DFT results

Within r2SCAN meta-GGA, the (110) surface of B2 AuZn (Pm-3m) is found to have a work function of 4.8 eV. Within r2SCAN meta-GGA, rhombohedral RhFe<sub>12</sub>(52-70) (R-3) is found to have a work function of 4.8 eV. tetragonal Pd<sub>6</sub>NbZr(113) (P4/mmm) was studied in r2SCAN meta-GGA, where its work function equals 4.5 eV. Within r2SCAN meta-GGA, the (10-10) surface of Hf2AgN (P63/mmc) is found to have a work function of 3.8 eV. Within vdW-DF3-opt2, monoclinic Y<sub>2</sub>BC(20-1) (C2/m) is found to have a work function of 3.6 eV. Within GGA-PBEsol, cubic InMn<sub>3</sub>N(310) (Pm-3m) is found to have a work function of 4.2 eV. cubic W<sub>3</sub>Ti(210) (Fm-3m) was studied in r2SCAN meta-GGA, where its work function equals 4.2 eV. monoclinic Pd<sub>8</sub>Fe<sub>3</sub>(31-2) (C2/m) was studied in r2SCAN meta-GGA, where its work function equals 4.8 eV. Within r²SCAN+rVV10, monoclinic Bi<sub>4</sub>Pb<sub>5</sub>(22-1) (C2/m) is found to have a work function of 3.9 eV. The (10-13) surface of SrNi3Ge2 (P63/mmc) (no spin) was studied in r2SCAN meta-GGA, where its work function equals 3.8 eV. rock-salt scandium monoselenide(001) (Fm-3m) was studied in r2SCAN meta-GGA, where its work function equals 3.1 eV. Within r2SCAN meta-GGA, tetragonal Pd<sub>2</sub>RuTa(111) (I4/mmm) is found to have a work function of 4.6 eV. monoclinic PbIr<sub>2</sub>Tb<sub>2</sub>(11-1) (C2/c) was studied in r2SCAN meta-GGA, where its work function equals 3.5 eV. orthorhombic HfSc<sub>4</sub>N<sub>5</sub>(010) (Immm) was studied in GGA-PBEsol, where its work function equals 2.6 eV. orthorhombic PtLu(001) (Pnma) was studied in r2SCAN meta-GGA, where its work function equals 3.5 eV. Within r2SCAN meta-GGA, Ti₃MoIr(110) (I4mm) is found to have a work function of 4.4 eV.